Calculated properties

Calculations on germanous oxide [P213, No. 198] with PET-OMat-S (machine-learned potential) yield a highest zone-centre vibration of the computed cell of 421.8 cm⁻¹.
Calculations on YZnGa5 [P4/mmm, No. 123] with LDA yield a density of states within about 0.2 eV of the Fermi level of 0.289 states/eV per atom.
Calculations on zincblende manganese mononitride with r²SCAN yield a volume of 9 Å³/atom.
Calculations on ZnIn3SbTe4 [P1, No. 1] with HSEsol yield a calculated band gap of 1.4 eV.
Calculations on ordered GaSi0.75Ge0.25Te [Cm, No. 8] with optB86b-vdW (remark: doubtful: it includes the strain energy of another functional's geometry) yield an energy of mixing from GaGeTe and GaSiTe in the R-3m structure of 2.443 meV/atom.
With rev-vdW-DF2, we obtain for Ta2VC2Si [I4mm, No. 107] a density of states within about 0.2 eV of the Fermi level of 0.378 states/eV per atom.
With r²SCAN, we obtain for MgLaScCd [F-43m, No. 216] (ε = +2% along [100], all other strain components zero) a lowest optical phonon at the zone centre (negative if imaginary) of 89.05 cm⁻¹.
Calculations on Mn2PtB2 [Cmmm] with mBEEF yield a density of states within about 0.2 eV of the Fermi level of 0.423 states/eV per atom, a spin polarisation near the Fermi level of -13.21 % and a largest spin moment on one atom of 3.413 μB.
With r²SCAN, we obtain for MgZrZn [P4/nmm] a density of states within about 0.2 eV of the Fermi level of 0.520 states/eV per atom.
With MACE-MPA-0 (machine-learned potential), we obtain for Ni2As [Fm-3m, No. 225] a lowest optical phonon at the zone centre (negative if imaginary) of 176.8 cm⁻¹.
With HSE06, we obtain for Ni2Au [I4/mmm] (remark: doubtful: it relaxed to a cell whose proportions differ from the given one's by over 8%) a volume of 13 Å³/atom.
With r²SCAN, we obtain for LuSc2InN4 [I4/mmm, No. 139] a mean lattice thermal conductivity at 300 K of 14.78 W/(m K), a lattice thermal conductivity across the c axis at 300 K of 15.60 W/(m K), a lattice thermal conductivity along the c axis at 300 K of 13.14 W/(m K) and a mean lattice thermal conductivity at 300 K with a single isotope of each element of 14.79 W/(m K).
Calculations on CSi7 [Cm, No. 8] with PBEsol (remark: without LO-TO splitting) yield a top optical phonon of 725 cm-1.
With HSE06, we obtain for In4NPAs2 [I-4, No. 82] a calculated smallest direct gap of 0.201 eV.
With r²SCAN, we obtain for ordered Cd0.25Mg0.75Se0.5S0.25Te0.25 [Cm, No. 8] a mean electron mass of 0.22 m_e.
With PET-MAD-S 1.6 (machine-learned potential), we obtain for Ga3AlBAs5 [R3m] (remark: without LO-TO splitting) a top optical phonon of 614 cm-1.